Simulation summary

crystal & space group & system & theory & remark & result \\
\hline
Ag2SSe5Ta2 & Cm, no. 8 & - & r²SCAN & - & D(E) averaged from about 0.2 eV below to about 0.2 eV above EF 0.027 states/eV per atom \\
Mn2B & I4/mcm & +3% uniaxial strain along [100] & PET-OMAD-S (machine-learned potential) & - & E(ε) − E(0) 9.061 meV per atom; uniaxial normal stress (compression negative) 11.30 GPa \\
Co3U & R-3m, no. 166 & (0001) in-plane biaxial strain of +3% & HSE & - & D(E) averaged from about 0.4 eV below to about 0.4 eV above EF 0.800 states/eV per atom \\
Cd4OTe3 & P3m1, no. 156 & - & HSE12 & - & theoretical energy band gap 0.70 eV \\
W4NiRhAl6 & P-3m1 & - & r²SCAN & - & density 10.50 g/cm³; average distance from each atom to its closest neighbor 2.506 Å; a 5.032 Å; lattice parameter c 7.633 Å; average distance from the Ni site to its 6 nearest neighbors 2.389 Å \\
CsRbReO4 & I-4 & - & DFT-LDA & - & net magnetic moment μ 0.14 μB/atom \\
OSeSi & P3_1, no. 144 & - & r²SCAN & - & Debye temperature (elastic) 356.6 K \\
Cr2N5Nb2V & P-1, no. 2 & ordered, space group C2/m & GAM & - & theoretical energy band gap 0.00 eV \\
La2CoCrO6 & R-3 & - & HSE & doubtful & hole eff. mass (directional harmonic avg.) 2.462 mₑ \\
CH3N3O2S & P-1 & at 1 GPa & RS-DDH & - & theoretical energy band gap 7.39 eV \\
FeRhNi2 & P4/mmm & - & GGA-PBEsol & - & net magnetic moment μ 1.19 μB/atom \\
IrMoO9Ti & P4mm, no. 99 & - & DFT-LDA & - & theoretical energy band gap 0.00 eV \\